DFT results

Within HSE, TaRuCuPt3 (R3m) (remark: doubtful: it includes the strain energy of another functional's geometry) is found to have an energy of mixing from TaRuCu4 and TaRuPt4 in the F-43m structure of -44.33 meV/atom.